Calculated properties

We ran SevenNet-l3i5 (machine-learned potential) on V₄CN₃ (Pm3̄m) and found that its bulk modulus is 317 GPa. We ran GGA-PBE on Ba2Cd2BiAsF2 (P4mm) (+0.5% biaxial strain in the (001) plane) and found that its mean electron mass is 0.20 m_e. We ran r2SCAN+D3(BJ) on CuSn₂ZnO₄ (P4mm) (external pressure of 0.5 GPa) and found that its change in volume is -1.232 %. We ran non-SCC DFTB (tight binding) on cubic boron nitride (uniaxially strained by +2.4% along [110], zero transverse strain) and found that its calculated band gap is 8.32 eV. In the lab, unstrained BN (zincblende, F-43m) shows a band gap of 6.4 eV (300 K, indirect).